First-principles data

α-quartz SiO2, Hf–O defect pair (Hf_Si–O_i), charge 0, C1 symmetry by HSE06 at r²SCAN's lattice => bond length O-O (at the defect) 1.483 Å